Within r²SCAN, CeCm4O10 (I4/mmm) is found to have a free-carrier plasma frequency of 1.81 eV, a Fermi velocity v$_{F}$ (rms) of 1.90 ×10⁵ m/s, a product of resistivity and mean free path of 32.8 ×10⁻¹⁶ Ω m², a lowest Drude plasma frequency of 1.06 eV, a plasma frequency along the direction where it is highest of 2.09 eV and a ρ$_{0λ}$ along the best axis of 25.9 ×10⁻¹⁶ Ω m². Within r²SCAN, CuAuS4 (P21/m) is found to have an E$_{f}$ of -0.10 eV per atom.